When a Ga atom (bonded to 5 O at 1.83 to 2.25 Å) in amorphous In-Ga-Zn oxide (In:Ga:Zn = 3:1:2) (defect-free, quenched sample 7) is calculated with HSE06 on r2SCAN geometries (remark: such values missed their lab check; a learned potential made the glass), the C_Q (e²qQ/h) of ⁷¹Ga is -24.5 MHz.
When C substituting for N at the 180° domain wall on (11-20) in wurtzite AlN (armchair inversion domain boundary, defect charge state -1, one defect per 107 Å² of wall area, wall kept planar as it moves) is calculated with PBEsol on r2SCAN+rVV10 geometries (remark: not checked against measurements; uncorrected for its images' field, which can attract the wall), the easier-direction activation barrier for a domain-wall step across the defect is 1.720 eV, the energy barrier for the domain wall to step through the defect in the harder direction is 1.720 eV, the overall energy barrier for the domain wall to pass the defect, easier direction is 1.920 eV and the maximum cumulative energy rise as the domain wall passes the defect, harder direction is 1.921 eV.